DFT results

Li2Rh3B2 in Pbam by r²SCAN+rVV10, from the Fermi surface -> direction-averaged plasma frequency 3.88 eV
Ga5Au2Sb in P-3m1, no. 164 by r²SCAN+rVV10, from the Fermi surface -> direction-averaged plasma frequency 4.04 eV
ReSc3C4 in Immm, no. 71 by r²SCAN+rVV10, from the Fermi surface -> direction-averaged plasma frequency 2.59 eV
Li5B4C6 in C2/m, no. 12 by r²SCAN+rVV10, from the Fermi surface -> direction-averaged plasma frequency 3.36 eV